monoclinic hafnium oxide [#14], (W_Hf–Mg_Hf) defect complex, charge 0, atom: W with 7 O at 1.82 to 2.22 Å, part of the defect by PBEsol ΔSCF on r2SCAN geometries (remark: such values missed their lab check, which had only other elements) → W 4f BE shift referenced to the tungsten-on-hafnium defect with charge +2 -0.54 eV